Task: estimate the r2SCAN meta-GGA result for PbLuCuSe$_{2}$S (Cmcm, orthorhombic).
Answer: calculated bandgap energy 1.71 eV